{"compound": "Sc2Ni2Sn", "space_group": "P4/mbm", "system": "(1 0 0) slab, film thickness 7.1 Å", "method": "PW91", "workfunction [eV]": 2.84}
{"compound": "SrCdZnAs2", "space_group": "P3m1", "method": "DFT-PBEsol", "compression modulus [GPa]": 56}
{"compound": "2H-SiC", "space_group": "P63mc", "system": "neutral silicon on the carbon site (SiC), (0001) biaxial strain ε = +1.5%, 36-atom cell, C-rich limit", "method": "DFT (LDA)", "remark": "doubtful: it includes the strain energy of another functional's geometry", "formation energy E_f [eV]": 3.51}
{"compound": "MgPbSSe", "space_group": "R3m", "system": "(11-20) slab, film thickness 8.1 Å", "method": "DFT (LDA)", "calculated minimum direct band gap [eV]": 1.918}
{"compound": "InGaSeTe", "system": "neutral gallium-site vacancy (VGa) in a sheet, 36-atom supercell, referenced to the pure elements", "method": "PET-MAD-S 1.6+D3(BJ) (machine-learned potential)", "formation energy E_f [eV]": 1.33}
{"compound": "RuNiGe2", "space_group": "Pmc21", "system": "(010) surface, 12.3 Å film", "method": "DFT-r2SCAN", "workfunction [eV]": 4.30}
{"compound": "MoSiC2", "space_group": "P63mc", "system": "neutral molybdenum-site vacancy (VMo), 32-atom supercell, referenced to the pure elements", "method": "PET-OMat-S (machine-learned potential)", "formation energy E_f [eV]": 2.45}
{"compound": "R-Nb2O5", "method": "HSE06@PBE", "calculated minimum direct band gap [eV]": 5.031, "measured": "Nb2O5 (orthorhombic, Pbam): band gap = 3.5 eV"}
{"compound": "InGaNAs", "space_group": "P3m1", "system": "(11-20) slab, film thickness 5.6 Å", "method": "DFT-PBEsol", "calculated minimum direct band gap [eV]": 0.786}
{"compound": "ordered Hf0.5Ti0.5Si", "space_group": "Cm", "system": "germanium substitutional on silicon (GeSi) (site 5 of 6), 12.5% Ge-doped", "method": "DFT-PBEsol", "a [Å]": 13.36, "cell parameter along the b axis [Å]": 7.401, "unit cell dimension c [Å]": 5.112, "average bond length at the dopant site (9 nearest neighbors) [Å]": 2.647, "change in average atomic volume [%]": 0.842}
{"compound": "ordered Sn0.5Ge0.5O2", "space_group": "P-421m", "system": "(0 0 1) slab, film thickness 12.2 Å", "method": "CHGNet 0.3.0+D3(BJ) (machine-learned potential)", "γ_surf [J/m2]": 1.85}
{"compound": "MgTiTa2O8", "space_group": "P2", "system": "neutral oxygen self-interstitial (O_i), 24-atom supercell", "method": "DFT-PBEsol", "largest displacement of a host atom [Å]": 0.591}